{"compound": "SnTiSe4", "space_group": "Pmn2_1", "system": "2D form, 1-layer slab", "method": "MACE-MPA-0 (machine-learned potential)", "remark": "doubtful: it includes the strain energy of another functional's geometry", "formation energy from the elements [eV atom⁻¹]": -0.69}
{"compound": "W2MoS3Se3", "space_group": "Cm", "system": "sheet, 1 layer", "method": "PBE", "remark": "doubtful", "ionization potential [eV]": 5.28}
{"compound": "iron selenide(11-20) surface", "space_group": "P6_3/mmc", "system": "film thickness 3.7 Å", "method": "r2SCAN", "remark": "doubtful: it includes the strain energy of another functional's geometry", "γ_surf [J/m²]": 0.19}
{"compound": "Bi2MnTe4", "space_group": "R-3m", "system": "2D form, 1-layer slab", "method": "SevenNet-l3i5+D3(BJ) (machine-learned potential)", "cleavage energy Ecl [J/m²]": 0.45}
{"compound": "ordered ZnSe0.75S0.25", "space_group": "P-43m", "method": "MS2", "remark": "doubtful: it includes the strain energy of another functional's geometry", "enthalpy of mixing ΔH_mix from the F-43m end members ZnS and ZnSe [meV/atom]": 5.034}
{"compound": "Ru2NbTi(110) surface", "space_group": "Fm-3m", "system": "film thickness 6.6 Å", "method": "r2SCAN", "remark": "doubtful", "density of electronic states g(E) within roughly 0.2 eV on either side of the Fermi level [states/eV per atom]": 0.704}
{"compound": "lithium tetraselenophosphate(100) surface", "space_group": "I-42m", "system": "film thickness 6.0 Å", "method": "PBE", "ionization potential [eV]": 5.21}
{"compound": "stishovite (silica)", "system": "(110) slab, film thickness 11.9 Å", "method": "r2SCAN", "ionization potential [eV]": 8.34, "expt.": "SiO2 (amorphous): ionisation energy 9.4 eV"}
{"compound": "cuprostibite (dicopper antimonide)", "method": "LDA", "density of electronic states g(E) within roughly 0.4 eV on either side of the Fermi level [states/eV per atom]": 0.288}
{"compound": "Al3Se2S", "system": "2D form", "method": "r2SCAN", "EA [eV]": 3.83}
{"compound": "PbSi2Ge3", "space_group": "Imm2", "method": "r2SCAN", "density of electronic states g(E) within roughly 0.2 eV on either side of the Fermi level [states/eV per atom]": 0.036}
{"compound": "Ga7As3Sb4", "space_group": "P1", "method": "r2SCAN", "unit-cell edge length a [angstrom]": 4.204, "b lattice parameter [angstrom]": 9.352, "c lattice constant [angstrom]": 10.28}
{"compound": "Mg2Ba", "system": "(10-10)-oriented slab, ~11 Å thick, outermost Mg replaced by Cd", "method": "PBEsol", "density of electronic states g(E) within roughly 0.2 eV on either side of the Fermi level [states/eV per atom]": 0.932}
{"compound": "Al5Ni2", "space_group": "P6_3/mmc", "system": "neutral carbon interstitial defect (C_i), in the aluminum-rich limit, using a cell of 28 atoms", "method": "PET-OMat-S (machine-learned potential)", "energy of formation [eV]": 1.56}
{"compound": "magnesium metavanadate", "space_group": "C2/m", "system": "neutral magnesium on the vanadium site (Mg_V), 27-atom simulation cell", "method": "PBEsol", "calculated largest energy gap near the Fermi level [eV]": 0.995, "calculated occupied-unoccupied gap [eV]": 0.995}
{"compound": "CoRuTaTi(110) surface", "space_group": "P4mm", "system": "film thickness 8.7 Å", "method": "PBE", "net magnetization [μ_B/atom]": 0.15}
{"compound": "β-tin nitride", "system": "neutral interstitial nitrogen (N_i), in the tin-rich limit, using a cell of 28 atoms", "method": "PBE+D3", "energy of formation [eV]": -0.22}
{"compound": "VNb4TaN6", "space_group": "Amm2", "method": "r2SCAN", "formation energy from the elements [eV atom⁻¹]": -1.31}
{"compound": "zinc oxide", "system": "(110)-oriented slab, ~10 Å thick, outermost Zn replaced by Mg", "method": "PBE", "mean nearest-neighbour distance [angstrom]": 1.945, "height difference Δz between the highest and lowest atoms [angstrom]": 8.173, "shortest interatomic distance between a substituted site and the remainder of the film [angstrom]": 1.883}
{"compound": "potassium chloride", "system": "(110)-oriented slab, ~11 Å thick", "method": "PBE", "EA [eV]": 1.48}
{"compound": "Ga2Zr3", "space_group": "P4/mbm", "method": "PBE", "density of electronic states g(E) within roughly 0.2 eV on either side of the Fermi level [states/eV per atom]": 1.077}
{"compound": "palladium", "system": "(001)-oriented slab, ~10 Å thick, outermost Pd replaced by Co", "method": "PBE", "density of electronic states g(E) within roughly 0.2 eV on either side of the Fermi level [states/eV per atom]": 1.204, "spin polarisation in the vicinity of the Fermi level [%]": -70.77, "max. atomic spin moment ms [μ_B]": 2.118}
{"compound": "WMo3S3Se5", "space_group": "P3m1", "system": "N substituting for S (site 3 of 3), 11.1% N", "method": "PBE+D3(BJ)", "unit-cell edge length a [angstrom]": 3.221, "c lattice constant [angstrom]": 24.86, "mean distance between the dopant and its 3 nearest neighbours [angstrom]": 2.022, "volume change per atom [%]": -1.071}
{"compound": "TaPb2YO6", "space_group": "Amm2", "method": "SevenNet-l3i5+D3(BJ) (machine-learned potential)", "remark": "without LO-TO splitting", "highest-frequency Γ mode without LO–TO splitting [1/cm]": 766}